DFT results

Within transition-state theory with Eckart tunneling on PW6B95-D3(BJ)//ωB97X-D3(BJ), the gas-phase reaction MoH2Cp2 + Si(NH2)(OSiH3)3 → MoH(NH2)Cp2 + SiH(OSiH3)3 (second reactant: a molecular model of an amino group on oxide; surface modeled: silicon oxynitride) (remark: not checked against measurements; part of the path wasn't followed, so the barrier may be higher) is found to have a log₁₀ of the rate coefficient in cm³ molecule⁻¹ s⁻¹ at 100 °C in the high-pressure limit of -42.7, a log₁₀ of the rate coefficient in cm³ molecule⁻¹ s⁻¹ at 200 °C in the high-pressure limit of -37.5, a log₁₀ of the rate coefficient in cm³ molecule⁻¹ s⁻¹ at 300 °C in the high-pressure limit of -34.1 and a log₁₀ of the rate coefficient in cm³ molecule⁻¹ s⁻¹ at 400 °C in the high-pressure limit of -31.7.
Within transition-state theory with Eckart tunneling on PW6B95-D3(BJ)//ωB97X-D3(BJ), the gas-phase protolysis Ir(acac)(CO)2 + (CH3)2NNH2 → Ir(CH3N(CH3)NH)(CO)2 + Hacac (Hacac: acetylacetone (enol), acac: acetylacetonate) (remark: the same calculation in ωB97M-V missed its lab check on rates) is found to have a log₁₀ of the rate coefficient in cm³ molecule⁻¹ s⁻¹ at 100 °C in the high-pressure limit of -25.0, a log₁₀ of the rate coefficient in cm³ molecule⁻¹ s⁻¹ at 200 °C in the high-pressure limit of -23.0, a log₁₀ of the rate coefficient in cm³ molecule⁻¹ s⁻¹ at 300 °C in the high-pressure limit of -21.8 and a log₁₀ of the rate coefficient in cm³ molecule⁻¹ s⁻¹ at 400 °C in the high-pressure limit of -20.8.